{"formula": "monoclinic Na4Co7O16", "sg": "No. 4", "xc": "PET-OMat-S (machine-learned potential)", "atomic volume [A^3/atom]": 11.2}
{"formula": "tetragonal CoNi2Al3", "sg": "No. 123", "xc": "SevenNet-0 (machine-learned potential)", "atomic volume [A^3/atom]": 11.9}